Computed values

1. tetragonal ordered Ba0.5Sr0.5HfO3 (space group No. 123), P4/mmm chemical order, 67% hetero-pairs: LDA energy relative to the P4/mmm order with 33% unlike pairs 1.632 meV/atom